* the reaction Sc(acac)3* → Sc(acac)2* + acac* on Al/Sc-terminated Al3Sc(111) precovered with 15.3 Al per nm², 2.03 nm² cell, acac: acetylacetonate: rev-vdW-DF2 (remark: the barrier may be far too high, as the path may not begin at the reactant's lowest pose; the surface itself rearranges; DFT didn't follow the whole path) dTS(Sc-O), breaking bond 2.19 Å, modulus of the imaginary harmonic frequency of the transition structure on a rigid slab 51 cm⁻¹, q_ads(TS), net Bader charge -1.21 e, zero-point energy correction to the forward activation energy -0.06 eV